DFT results

* Ti₃Si₄C₇ (R3m), +2.4% biaxial strain parallel to (0001): PBEsol volume 11.8 Å³/atom
* C₃₄H₂₀F₄O₂ (P1̄), under 6 GPa: HSE06+D3(BJ) calculated band gap E_g 1.47 eV
* SnSr₂GeP₄ (I4̄): WC volume 25.2 Å³/atom
* Al3Ga4P6As (R3m): PBEsol hole eff. mass (directional harmonic avg.) 0.264 m_e